Computed values

an isolated pair of neutral Mn and Zr atoms, lowest electronic state found by scalar-relativistic r2SCAN -> ε_HOMO(R = 1.2 Å) -3.00 eV, ε_HOMO(R = 1.3 Å) -3.10 eV, ε_HOMO(R = 1.4 Å) -3.24 eV, ε_HOMO(R = 1.5 Å) -3.43 eV, ε_HOMO(R = 1.6 Å) -3.28 eV, ε_HOMO(R = 1.8 Å) -3.85 eV
isolated neutral As–Sr diatomic system, lowest-energy electronic state found by scalar-relativistic r2SCAN -> ε_HOMO(R = 2.2 Å) -3.66 eV, ε_HOMO(R = 2.4 Å) -3.70 eV
isolated neutral Si–Cr diatomic system, lowest-energy electronic state found by scalar-relativistic r2SCAN -> ε_HOMO(R = 0.45 Å) -5.70 eV, ε_HOMO(R = 0.5 Å) -6.08 eV, ε_HOMO(R = 0.6 Å) -6.00 eV, ε_HOMO(R = 0.7 Å) -5.11 eV, ε_HOMO(R = 0.8 Å) -3.95 eV, ε_HOMO(R = 0.9 Å) -3.63 eV
isolated neutral C–Ta diatomic system, lowest-energy electronic state found by scalar-relativistic r2SCAN -> ε_HOMO(R = 0.2 Å) -4.67 eV, ε_HOMO(R = 0.25 Å) -6.11 eV, ε_HOMO(R = 0.3 Å) -5.63 eV, ε_HOMO(R = 0.35 Å) -4.58 eV, ε_HOMO(R = 0.4 Å) -3.62 eV, ε_HOMO(R = 0.45 Å) -2.97 eV
isolated neutral Zn–Kr diatomic system, lowest-energy electronic state found by scalar-relativistic r2SCAN -> ε_HOMO(R = 2 Å) -4.42 eV, ε_HOMO(R = 2.2 Å) -4.76 eV, ε_HOMO(R = 2.4 Å) -5.10 eV, ε_HOMO(R = 2.6 Å) -5.39 eV, ε_HOMO(R = 2.8 Å) -5.63 eV, ε_HOMO(R = 3 Å) -5.82 eV
isolated neutral La–Hg diatomic system, lowest-energy electronic state found by scalar-relativistic r2SCAN -> ε_HOMO(R = 1.5 Å) -2.72 eV, ε_HOMO(R = 1.6 Å) -2.66 eV, ε_HOMO(R = 1.8 Å) -3.11 eV, ε_HOMO(R = 2 Å) -3.20 eV, ε_HOMO(R = 2.2 Å) -3.27 eV, ε_HOMO(R = 2.4 Å) -3.32 eV
an isolated pair of neutral H and Mg atoms, lowest electronic state found by scalar-relativistic r2SCAN -> ε_HOMO(R = 0.25 Å) -3.57 eV, ε_HOMO(R = 0.3 Å) -3.52 eV, ε_HOMO(R = 0.35 Å) -3.49 eV, ε_HOMO(R = 0.4 Å) -3.47 eV, ε_HOMO(R = 0.45 Å) -3.46 eV, ε_HOMO(R = 0.5 Å) -3.46 eV
isolated neutral Kr–Lu diatomic system, lowest-energy electronic state found by scalar-relativistic r2SCAN -> ε_HOMO(R = 3.75 Å) -2.57 eV
an isolated pair of neutral Sc and Lu atoms, lowest electronic state found by scalar-relativistic r2SCAN -> ε_HOMO(R = 1.3 Å) -3.11 eV, ε_HOMO(R = 1.4 Å) -2.69 eV, ε_HOMO(R = 1.5 Å) -2.43 eV, ε_HOMO(R = 1.6 Å) -2.30 eV, ε_HOMO(R = 1.8 Å) -2.98 eV, ε_HOMO(R = 2 Å) -2.76 eV
an isolated pair of neutral H and Pd atoms, lowest electronic state found by scalar-relativistic r2SCAN -> ε_HOMO(R = 0.25 Å) -4.86 eV, ε_HOMO(R = 0.3 Å) -4.88 eV, ε_HOMO(R = 0.35 Å) -4.91 eV, ε_HOMO(R = 0.4 Å) -4.93 eV, ε_HOMO(R = 0.45 Å) -4.95 eV, ε_HOMO(R = 0.5 Å) -4.96 eV
isolated neutral Ti–Te diatomic system, lowest-energy electronic state found by scalar-relativistic r2SCAN -> ε_HOMO(R = 1.2 Å) -3.77 eV, ε_HOMO(R = 1.3 Å) -3.42 eV, ε_HOMO(R = 1.4 Å) -3.61 eV, ε_HOMO(R = 1.5 Å) -4.00 eV, ε_HOMO(R = 1.6 Å) -4.15 eV, ε_HOMO(R = 1.8 Å) -4.13 eV
isolated neutral Ar–Sc diatomic system, lowest-energy electronic state found by scalar-relativistic r2SCAN -> ε_HOMO(R = 0.5 Å) -3.54 eV, ε_HOMO(R = 0.6 Å) -4.45 eV, ε_HOMO(R = 0.7 Å) -5.64 eV, ε_HOMO(R = 0.8 Å) -5.04 eV, ε_HOMO(R = 0.9 Å) -4.36 eV, ε_HOMO(R = 1 Å) -3.90 eV